Simulation summary

| Formula | Case | Theory | Remark | Total electron-impact ionization cross section at 12 eV [Å²] | Total electron-impact ionization cross section at 15 eV [Å²] | Total electron-impact ionization cross section at 20 eV [Å²] | Total electron-impact ionization cross section at 30 eV [Å²] | Total electron-impact ionization cross section at 50 eV [Å²] | Total electron-impact ionization cross section at 70 eV [Å²] |
|---|---|---|---|---|---|---|---|---|---|
| gaseous POI | name: iodooxophosphorus | binary-encounter-Bethe (BEB) theory on G0W0 levels//ωB97X-D3(BJ) | not checked against measurements | 0.766 | 2.21 | 4.57 | 7.58 | 9.66 | 9.88 |
| gaseous CHCl2I | name: dichloroiodomethane | binary-encounter-Bethe (BEB) theory on G0W0 levels//ωB97X-D3(BJ) | not checked against measurements | 0.772 | 2.90 | 6.38 | 10.9 | 14.0 | 14.3 |
| gaseous SOBr2 | name: thionyl bromide | binary-encounter-Bethe (BEB) theory on G0W0 levels//ωB97X-D3(BJ) | not checked against measurements | 0.421 | 2.25 | 5.24 | 9.24 | 12.3 | 12.8 |
| gaseous C4H2 | name: butadiyne | binary-encounter-Bethe (BEB) theory on G0W0 levels//ωB97X-D3(BJ) | not checked against measurements | 0.425 | 1.46 | 3.18 | 5.78 | 7.89 | 8.30 |
| gaseous BEtCl2 | name: dichloro(ethyl)borane | binary-encounter-Bethe (BEB) theory on G0W0 levels//ωB97X-D3(BJ) | not checked against measurements | 0.0772 | 1.51 | 4.95 | 9.80 | 13.7 | 14.4 |
| gaseous IrCl3Br | name: bromotrichloroiridium | binary-encounter-Bethe (BEB) theory on G0W0 levels//ωB97X-D3(BJ) | not checked against measurements; a ground state's spin is unsure | 0.606 | 3.33 | 8.36 | 14.7 | 19.5 | 20.2 |
| gaseous AsOF | name: fluorooxoarsenic | binary-encounter-Bethe (BEB) theory on G0W0 levels//ωB97X-D3(BJ) | not checked against measurements | 0.0122 | 0.424 | 1.54 | 3.40 | 5.18 | 5.78 |
| gaseous GaCl2(OiPr) | name: dichloro(isopropoxo)gallium | binary-encounter-Bethe (BEB) theory on G0W0 levels//ωB97X-D3(BJ) | not checked against measurements | 0.150 | 2.06 | 6.49 | 12.7 | 17.9 | 19.1 |
| gaseous SiH2=NH | name: silanimine | binary-encounter-Bethe (BEB) theory on G0W0 levels//ωB97X-D3(BJ) | not checked against measurements | 0.442 | 1.26 | 2.84 | 4.98 | 6.50 | 6.70 |
| gaseous WF6(SMe2) | name: (dimethyl sulfide)hexafluorotungsten | binary-encounter-Bethe (BEB) theory on G0W0 levels//ωB97X-D3(BJ) | not checked against measurements | 0.136 | 0.808 | 4.33 | 10.8 | 17.3 | 19.6 |
| gaseous SiHClBrI | name: bromochloroiodosilane | binary-encounter-Bethe (BEB) theory on G0W0 levels//ωB97X-D3(BJ) | not checked against measurements | 0.781 | 3.36 | 7.58 | 12.7 | 16.0 | 16.1 |
| gaseous ZnCl2(OH2) | name: aquadichlorozinc | binary-encounter-Bethe (BEB) theory on G0W0 levels//ωB97X-D3(BJ) | not checked against measurements | 0.262 | 1.85 | 4.41 | 8.09 | 11.2 | 12.0 |